First-principles data

DFT-LDA gives C2TaV (R-3m) a DOS near E_F (about ±0.2 eV) of 0.421 states/eV per atom and a mean Fermi velocity ⟨v_F⟩ of 4.805 10⁵ m/s. DFT (r2SCAN) gives TaW6 (C2/m) (remark: doubtful: the k-mesh, or the interpolation on it, may be too coarse) a DOS near E_F (about ±0.2 eV) of 0.366 states/eV per atom. vdW-DF-cx gives rutile VO2 (P42/mnm) a DOS near E_F (about ±0.2 eV) of 0.506 states/eV per atom, a spin polarization near the Fermi level of 82.55 % and a largest atomic spin magnetic moment of 1.011 μB. LDA (VWN) predicts that TiW (P21/m) (+0.5% biaxial strain in the (001) plane) has a DOS near E_F (about ±0.2 eV) of 1.197 states/eV per atom and a mean Fermi velocity ⟨v_F⟩ of 3.336 10⁵ m/s. DFT (r2SCAN) gives O2PbSeSn (I4mm) (at 9 GPa) a DOS near E_F (about ±0.2 eV) of 0.279 states/eV per atom. DFT (PBE) gives SiZr2 (I4/mcm) (on the lattice of Zr2Ga) a DOS near E_F (about ±0.2 eV) of 0.603 states/eV per atom. DFT (PBE) predicts that B4NbTi3 (Pm) has a DOS near E_F (about ±0.2 eV) of 0.468 states/eV per atom. DFT (PBE) gives O6RuSnSr2 (I4/m) (-0.5% biaxial strain in the (100) plane) (remark: not the ground state) a DOS near E_F (about ±0.2 eV) of 0.413 states/eV per atom, a spin polarization near the Fermi level of -99.75 %, a largest atomic spin magnetic moment of 1.411 μB, an E(ε) − E(0) of 0.566 meV/atom and a mean in-plane normal stress in the tension-positive convention of -1.303 GPa. DFT-LDA predicts that N3NbTi2 (I4/mmm) (+1.5% biaxial strain in the (001) plane) has a DOS near E_F (about ±0.2 eV) of 0.431 states/eV per atom, an E(ε) − E(0) of 9.800 meV/atom and a mean in-plane normal stress in the tension-positive convention of 10.78 GPa. PBE+D3(BJ) gives As4GaIn3 (Pmmm) (at 3 GPa) a DOS near E_F (about ±0.2 eV) of 0.397 states/eV per atom. DFT-LDA predicts that HfSnTiN3 (P3m1) has a DOS near E_F (about ±0.2 eV) of 0.098 states/eV per atom. WC gives zinc blende GeSn a DOS near E_F (about ±0.2 eV) of 0.048 states/eV per atom.